Calculations on In2Ga2P3Sb (#8) with DFT-PBE yield a mean atomic volume of 25.6 Å^3/atom.